formula, space group, system, theory, calculated bandgap energy [eV]
MgZn7O8, P3m1, -3% biaxial strain in the (0001) plane, r2SCAN+D3(BJ), 1.50
scheelite LuNbO4, I41/a, -, HSE06, 5.49
HfSnS4, P-3m1, on the lattice of HfTiS4, rev-vdW-DF2, 0.61
Sc4Ga3N7, #166, on the lattice of Sc4In3N7, DD-PBE0+SOC, 1.02